a-InGaZnO4, Ga atom (with a share of the trapped electrons; neighbours O at 1.83, 1.89 and 1.91 Å; nearest metal In at 2.66 Å; 1.68 Å from the defect) at an O vacancy (charge 0; the missing O was bonded to 1 In, 1 Ga and 1 Zn; nearest metals In at 1.6 Å, Ga at 1.7 Å, Zn at 2.2 Å, Zn at 3.0 Å and Ga at 3.6 Å) / r2SCAN (remark: a learned potential made the glass) / defect-induced increase in the s-electron population of the atom's sphere: 0.07